Calculated properties

Crystal & Space group & Functional & Result \\
\hline
Al5RhRu4 & P4/mmm & PET-OMAD-S (machine-learned potential) & elastic stiffness constant C44 119.7 GPa; Poisson's ratio (Hill) 0.283; polycrystalline P-wave velocity 6.452 km/s; transverse wave speed c_T in a polycrystalline solid 3.552 km/s; Debye temperature Θ_D from the average sound velocity 499.5 K \\
PtCu4 & I4/m & PET-OMAD-S (machine-learned potential) & elastic stiffness constant C44 72.15 GPa; Poisson's ratio (Hill) 0.377; polycrystalline P-wave velocity 4.390 km/s; transverse wave speed c_T in a polycrystalline solid 1.948 km/s; Debye temperature Θ_D from the average sound velocity 284.6 K \\
NiBi2Sr2Te2O12 & R-3 & SevenNet-l3i5 (machine-learned potential) & elastic stiffness constant C44 39.76 GPa; frequency of the highest optical mode at Γ in the computed cell 667.1 cm⁻¹; Poisson's ratio (Hill) 0.287; polycrystalline P-wave velocity 4.657 km/s; transverse wave speed c_T in a polycrystalline solid 2.547 km/s; Debye temperature Θ_D from the average sound velocity 357.1 K \\
PtNi3Al6 & P3m1 & MACE-MPA-0 (machine-learned potential) & elastic stiffness constant C44 83.11 GPa; Poisson's ratio (Hill) 0.265; polycrystalline P-wave velocity 6.428 km/s; transverse wave speed c_T in a polycrystalline solid 3.635 km/s; Debye temperature Θ_D from the average sound velocity 493.7 K \\
ZnCd3Te4 & I-42m & PET-OMat-S (machine-learned potential) & elastic stiffness constant C44 20.97 GPa; Poisson's ratio (Hill) 0.319; polycrystalline P-wave velocity 3.201 km/s; transverse wave speed c_T in a polycrystalline solid 1.651 km/s; Debye temperature Θ_D from the average sound velocity 169.0 K \\
AlPtCoTi & I-4m2 & MACE-MPA-0 (machine-learned potential) & elastic stiffness constant C44 97.08 GPa; Poisson's ratio (Hill) 0.339; polycrystalline P-wave velocity 5.529 km/s; transverse wave speed c_T in a polycrystalline solid 2.728 km/s; Debye temperature Θ_D from the average sound velocity 379.6 K \\
InBa3Sb2O9 & P-3m1 & MACE-MPA-0 (machine-learned potential) & elastic stiffness constant C44 79.16 GPa; Poisson's ratio (Hill) 0.217 \\
CuAg6 & R-3 & EAM (force field) & elastic stiffness constant C44 29.03 GPa; Poisson's ratio (Hill) 0.364; polycrystalline P-wave velocity 3.934 km/s; transverse wave speed c_T in a polycrystalline solid 1.817 km/s; Debye temperature Θ_D from the average sound velocity 239.4 K \\
ZnCu2Cl4 & I-42m & PET-OMat-S (machine-learned potential) & elastic stiffness constant C44 14.60 GPa; Poisson's ratio (Hill) 0.309; polycrystalline P-wave velocity 3.179 km/s; transverse wave speed c_T in a polycrystalline solid 1.671 km/s; Debye temperature Θ_D from the average sound velocity 196.7 K \\
LaRh4Ge2 & P42/mnm & PET-OMAD-S (machine-learned potential) & elastic stiffness constant C44 66.00 GPa; Poisson's ratio (Hill) 0.335; polycrystalline P-wave velocity 4.957 km/s; transverse wave speed c_T in a polycrystalline solid 2.471 km/s; Debye temperature Θ_D from the average sound velocity 324.5 K \\
AlZn2PdY4 & R-3m & PET-OMat-S (machine-learned potential) & elastic stiffness constant C44 26.72 GPa; Poisson's ratio (Hill) 0.312; polycrystalline P-wave velocity 4.311 km/s; transverse wave speed c_T in a polycrystalline solid 2.255 km/s; Debye temperature Θ_D from the average sound velocity 265.1 K \\
Rh3Hf2Y & P4/mmm & PET-OMat-S (machine-learned potential) & elastic stiffness constant C44 41.56 GPa; Poisson's ratio (Hill) 0.363; polycrystalline P-wave velocity 4.139 km/s; transverse wave speed c_T in a polycrystalline solid 1.917 km/s; Debye temperature Θ_D from the average sound velocity 243.1 K \\